Computed values

When CoNi12Ag3 (P4/mmm) is calculated with DFT-HSE06 (remark: doubtful: it includes the strain energy of another functional's geometry), the heat of formation is 0.18 eV/atom.

When cubic ZnRh7 (Fm-3m) is calculated with DFT-r2SCAN, the heat of formation is -0.09 eV/atom.

When rhombohedral Ga5P2BiSb2 (R3m) is calculated with DFT-PBEsol, the heat of formation is -0.11 eV/atom.

When rhombohedral LiRuPb2O6 (R3) is calculated with DFT-HSE06 (remark: doubtful: it includes the strain energy of another functional's geometry), the heat of formation is -1.08 eV/atom.